Simulation summary

We ran HSEsol on Zn8S3Se4Te in P4/mmm and found that its computed energy gap is 0.00 eV. We ran DSH on SnC in P3m1 and found that its computed energy gap is 1.57 eV. When LuScTe2 in P-3m1 is calculated with HSE06, the computed energy gap is 0.00 eV. When Sr10N4SeS3 in P1 (-3% biaxial strain in the (010) plane, other dimensions held) is calculated with HSE03, the computed energy gap is 1.52 eV. We ran r2SCAN on TaPt6Pb in Cmmm (P4/mmm ordered phase) and found that its computed energy gap is 0.00 eV. When Nb3Mo3PbGe in R3 is calculated with r²SCAN+SOC, the computed energy gap is 0.00 eV. We ran rVV10 on Sn3Se4 in P21/c and found that its computed energy gap is 0.00 eV. We ran HSE06 on FeBiO4 in I41md (remark: doubtful: a missing or small moment may come from starting with too little spin, or none) and found that its computed energy gap is 0.23 eV.